First-principles data

With transition-state theory on rev-vdW-DF2//r2SCAN+rVV10, we obtain for the reaction O-V(NMe2)3* → O-V(NMe2)(NMeCH2)* + HNMe2 (hydrogen transfer between ligands; following O-H* + V(NMe2)4 → O-V(NMe2)3* + HNMe2; the grafted V is bonded to one O of the surface) on α-cristobalite SiO2(101) with 4.9 single silanols per nm² (1.63 nm² cell) (remark: not checked against measurements; the reference surface isn't in its lowest form) a log10[k(100 °C)/s⁻¹], starting from the first state of the path of -7.6, a log10[k(200 °C)/s⁻¹], starting from the first state of the path of -3.3, a log10[k(300 °C)/s⁻¹], starting from the first state of the path of -0.5 and a log10[k(400 °C)/s⁻¹], starting from the first state of the path of 1.4. With rev-vdW-DF2, we obtain for SiH<sub>2</sub>CH<sub>3</sub> adsorbed on the CO-precovered Si-terminated Mo<sub>3</sub>Si(110) surface (3.0 CO/nm²) (cell cross-section 1.35 nm^2) (remark: this method missed its lab check on clean surfaces) a reaction energy to form it from the gases CH<sub>4</sub>, SiH<sub>4</sub> and H<sub>2</sub> of -1.13 eV and a shift in adsorption energy vs. the clean surface (positive if weaker) of -0.06 eV. With r2SCAN+rVV10, we obtain for the band of the symmetric Ir-O stretch of OH bonded to two Ir (one mode per cell) at the reacting site after the step RuCp2 → C10H9Ru* + H* (RuCp2 dissociates at a C-H bond of a ring) on Ir(111) with a (2×2) O adlayer at quarter-monolayer coverage in fcc hollows (supercell cross-section 1.0 nm²) (remark: not checked against measurements; the product may have lower forms) a per-cell infrared absorption intensity for light polarized normal to the surface of 3.4 km/mol. Calculations on an ordered monolayer of the thiol C10H5F17S (R-SH → RS* + H*, R = 1H,1H,2H,2H-perfluorodecyl, H* on a surface anion) on clean GaN(10-10) surface (coverage 2.43 molecules nm⁻², 2 per surface cell) with rev-vdW-DF2 yield a gauche defect count of the molecular tails of 0 per cell, a mean number of surface anchoring bonds of 1.5 per molecule and a mean d(S_mol–Ga_surf) of 2.42 Å. Calculations on an O dangling bond (backed by one Si) with added F near the interface of SiO2 on the polar faces of 4H-SiC (3.3 Å into the amorphous SiO2 from interface 1, the Si face, (0001), of 4H-SiC against SiO2) with HISS (remark: one site in one model; the site was built around H, so may be tight; a lower structure may be missing; the passivant doesn't stay bonded at the defect; the defect moves or rebonds away from this site; its depth differs with its charge; not checked against measurements) yield an energy change on passivation with the atomic chemical potential set by F<sub>2</sub> molecules and the Fermi level at the center of the 4H-SiC bandgap (negative if energy is released) of -4.06 eV and a passivation energy E<sub>pass</sub> (HF in, 1/2 H<sub>2</sub> out, negative = exothermic) at midgap Fermi level of 4H-SiC of -1.02 eV. Calculations on an In atom (bonded to 5 O at 2.09 to 2.27 Å) in a-In-Zn-O (cation ratio In:Zn = 1:5) (sample 3, generated by quenching, no defect introduced) with LAK on r2SCAN geometries (remark: such values missed their lab check, which had only other elements; a learned potential made the glass) yield a ¹¹⁵In quadrupole coupling C_Q (eQV_zz/h) of -165 MHz. Calculations on the V<sub>O</sub>-Mg<sub>Zn</sub> associate in wurtzite zinc oxide (P6<sub>3</sub>mc) (total spin moment of 0 μB in the +2 charge state and 1 μB in the +1 charge state) with DD-r2SCAN (remark: one charge is never the lowest (negative U); the pair isn't bound at some charges; from an extrapolated curve; such barriers missed their lab check, and real ones can be far lower) yield an E<sub>b</sub>,n (classical, CC diagram, q = +2 before capture) of 0.01 eV, a non-radiative electron-capture barrier by Marcus theory, starting from charge state +2 of 0.03 eV and a Marcus hole-capture barrier, q = +1 of 0.38 eV. With r2SCAN molecular dynamics, we obtain for the recoil ejection of H from the surface of (2×1)-reconstructed germanium (100) surface with one hydrogen atom bonded to each dimer atom (outermost H coordinated to 1 Ge of the surface, one run after a 3.311 eV kick straight out along the normal, lateral cell area 1.28 nm², 0 K) a normal translational energy E<sub>n</sub> of H at time 2.26 fs of 2.31 eV, a normal translational energy E<sub>n</sub> of H at time 5.24 fs of 1.05 eV, a normal translational energy E<sub>n</sub> of H at time 9.65 fs of 0.48 eV and a normal translational energy E<sub>n</sub> of H at time 15.81 fs of 0.25 eV. Calculations on a Ge vacancy near the interface of SiO2 on Si0.75Ge0.25(110) strained to Si (2.9 Å into the Si0.75Ge0.25 from interface 1, at a site bonded to 1 Ge + 3 Si) with HSE06 (remark: one site in one model; this method missed its lab check; includes rebonding) yield an ε<sub>vert</sub>(-1→-2) − E<sub>VBM</sub>(Si<sub>0.75</sub>Ge<sub>0.25</sub>) of 1.09 eV, an ionic relaxation energy in charge state -2 after a vertical transition from charge state -1 of 0.32 eV, an ε<sub>vert</sub>(-2→-1) − E<sub>VBM</sub>(Si<sub>0.75</sub>Ge<sub>0.25</sub>) of 0.59 eV, an ionic relaxation energy in charge state -1 after a vertical transition from charge state -2 of 0.18 eV and a ΔQ (-1/-2) of 6.2 amu^½ Å. With one-shot HSE06 on r2SCAN+rVV10 orbitals and geometries, we obtain for an m-ZrO<sub>2</sub> (-111) slab in vacuum (P21/c, 6 cation layers) (with 2 H2O taken up on each face, doped with 1 La for Zr and 1 interstitial H per 44 Å² cell, dopants in the second cation layer) (remark: the same calculation in r2SCAN+rVV10 missed its lab check) a segregation energy relative to the film center (negative if favorable) of -0.217 eV per La. Calculations on the aqueous oxidation of the In-P bond of In(OH)2(H2O)-PH2 (a cluster model of InP) by Br2 (3 further explicit waters, etchant at 1 mol/L, multistep oxidation) with r2SCAN-D4/SMD//B3LYP-D4 (remark: this method missed its lab check; includes the metal's uptake of water; the metal may hold too few waters) yield a Gibbs free energy of association of the separated reactants into the reactant complex at 25 °C of -4.7 kJ/mol, a relative Gibbs free energy of INT1 vs. separated reactants (bond intact, oxidant split, no new non-water group on the metal, 25 °C) of -167.2 kJ/mol, a Gibbs energy of the second intermediate relative to the separated reactants, with the bond intact and no new group other than water on the metal after the oxidant has split, 25 °C of -184.4 kJ/mol, a ΔG(TS3, In–P cleavage) vs. separated reactants at 25 °C of -168.2 kJ/mol and a Gibbs free energy change from the separated reactants to the product complex at 25 °C of -296.3 kJ/mol. Calculations on H interstitial in an amorphous In-Ge mixed oxide (In:Ge = 5:1 by moles of metal) (mean over 13 sites with 3 In around the hydroxyl's O) with HSE06 (remark: a learned potential made the glass; not checked against measurements) yield a minimum one-hop energy barrier, proton to another O atom, q = +1 of 0.75 eV. Calculations on Mo<sub>Si</sub> in 4H-silicon carbide (4H polytype, charge +1, spin 1/2, on the quasi-cubic site of Si, about Cs symmetry, nucleus: C with 3 Si at 1.88 to 1.92 Å and 1 Mo at 1.97 Å, 1.97 Å from the atom with the most spin) with DD-PBE0 on HSE06 geometries yield an isotropic ¹³C hyperfine coupling constant of -12.4 MHz, a ¹³C anisotropic hyperfine parameter b (A∥ = a + 2b) of 1.34 MHz and an atomic spin population (Voronoi partitioning) of 0.012 electrons. With RPBE//rev-vdW-DF2, we obtain for the dissociation of adsorbed CH<sub>2</sub>CNH into adsorbed CH<sub>2</sub>CN and H on the Co/Si-terminated CoSi<sub>2</sub>(110) surface an E<sub>a</sub> from the adsorbed reactant of 1.32 eV and a TS energy vs. gas-phase reactant of -0.20 eV. With PBEsol on r2SCAN geometries, we obtain for Rh on Ti's site in TiB2 (P6/mmm) (rich limits set by the pure elements or spontaneous vacancies, ignoring other compounds) (remark: not checked against measurements; may not be converged with the cell's size) a solution energy of Rh under Ti-rich conditions, relative to bulk Rh of 4.54 eV and a solution energy of Rh under B-rich conditions, relative to bulk Rh of 1.16 eV. With r2SCAN+rVV10//rev-vdW-DF2, we obtain for COOH* on Al/Cu-terminated η2-CuAl(001), Miller indices in the b < c < a setting (remark: the same calculation in rev-vdW-DF2 missed its lab check) a reaction energy to form it from the gases H<sub>2</sub>O, CH<sub>4</sub> and H<sub>2</sub> of 0.94 eV. With HSE06, we obtain for Ag<sub>In</sub> in c-indium(III) oxide (charge -1, spin 1/2, on the In site with 6 O at a mean 2.19 Å, about C2 symmetry, nucleus: O with 1 Ag at 2.12 Å and 3 In at 2.15 to 2.20 Å, 2.12 Å from the atom with the most spin, mean of 2 alike) a ¹⁷O isotropic hyperfine coupling constant of -61.4 MHz, an anisotropic ¹⁷O hyperfine coupling constant b (A∥ = a + 2b) of -22.8 MHz, an atomic spin population (Voronoi partitioning) of 0.135 electrons, a s-projected spin magnetization within the atom's PAW sphere of 0.008 electrons and a PAW-sphere p spin population of the atom of 0.119 electrons. Calculations on a Ge vacancy near the interface of GeO2 on Ge(001) (0.9 Å into the Ge from interface 1, at a site bonded to 2 Ge + 2 O) with HSE06 (remark: one site in one model; the defect moves or rebonds away from this site) yield a net spin magnetic moment in charge state 0 of 0.00 Bohr magnetons and a shortest O-Ge distance across the vacancy in charge state 0 of 1.77 Å. Calculations on the gas-phase abstraction Cu(P(CH3)3)(acac) + O → Cu(P(CH2)(CH3)2)(acac) + OH (acac: acetylacetonate) with ωB97X-D3(BJ) yield a Hirshfeld charge q(Cu) in the first product of 0.46 e, an O–H internuclear separation for the new bond in the second-listed product of 0.98 Å, a MBO(O–H) for the new bond in the second product of 0.99 and a net charge on O in the second product from Hirshfeld population analysis of -0.17 e. Calculations on anatase-phase TiO<sub>2</sub> with antimony substituting for 4 of the titanium atoms and 1 titanium vacancy in 12 formula units (lowest-energy config. found, stress σ = 0, s.g. P1, ideal anatase axes a ≤ b) with r2SCAN+rVV10 (remark: not checked against measurements) yield an a-axis length of 3.848 Å, a cell length b of 3.860 Å, a c lattice parameter of 9.582 Å, a formula-unit volume of 35.58 Å^3 and a maximum deviation of the cell angles from 90° of 0.3 deg. With PBEsol on HSE06 geometries, we obtain for the V<sub>O</sub>-Si<sub>Hf</sub> associate in polar orthorhombic hafnia (Pca2<sub>1</sub>) (charge -3, spin 1/2, on the O site with 3 Hf at a mean 2.10 Å, about C1 symmetry, nucleus: Si with 2 O at 1.76 to 1.79 Å and 2 Hf at 2.59 to 2.83 Å, part of the defect and with the most spin) (remark: the electron may be partly the host's own; the isotropic part lacks core polarization) a ²⁹Si Fermi contact term of -199 MHz and a b(²⁹Si) (A∥ = a + 2b) of -22.5 MHz. With LDA, we obtain for B-doped anatase TiO<sub>2</sub> (3 B substituting for Ti and 1 interstitial B per 12 formula units) (lowest-energy config. found, stress σ = 0, s.g. P1, ideal anatase axes a ≤ b) (remark: the same calculation in PBEsol on the r2SCAN+rVV10 structure missed its lab check) an a-axis high-frequency permittivity ε<sub>∞</sub> of 5.43, an ε<sub>∞</sub> along b of 5.26 and an optical permittivity ε<sub>∞</sub> along c of 4.97. With rev-vdW-DF2, we obtain for SiH<sub>4</sub> adsorbed on the PF<sub>3</sub>-precovered Si-terminated NiSi<sub>2</sub>(111) surface (1.7 PF<sub>3</sub>/nm²) (cell cross-section 1.15 nm^2) an internal Si-H bond length of the adsorbate of 1.49 Å. With r2SCAN, we obtain for the V<sub>As</sub>-Mg<sub>Ga</sub> associate in ZB gallium arsenide (charge 0, atom: Mg with 3 As at 2.60 to 2.64 Å and 1 Ga at 3.15 Å, part of the defect) a net Bader charge on Mg in the ground state of 1.48 e.